Computed values

compound; case; theory; remark; mean bond length ⟨r⟩ of the stretching bonds [Å]
α-cristobalite SiO₂(101) with a single-silanol density of 4.9 nm⁻²; "band of the symmetric B-Cl stretch of Cl bonded to B (mixed with the skeletal bend at B bonded to two Cl and O; motion of the slab's own bonds; one mode per cell) at the reacting site after the step O-H* + BCl3 → O-BCl2* + HCl, 1.6 nm² cell"; rev-vdW-DF2; the product may have lower forms; 1.765